Formula	Symmetry	Functional	Re ε$_r$ at 633 nm wavelength	ε$_2$ at 633 nm
orthorhombic CrV	Imma	r2SCAN	15	24
monoclinic Ga$_2$AuPd$_8$	C2/m	r2SCAN	-8.8	18
tetragonal Ga$_4$AgSr$_2$Ge$_3$	P$\bar{4}$m2	r2SCAN	-5.8	26
tetragonal Ti$_2$GeH	I4/mcm	r2SCAN	4.1	20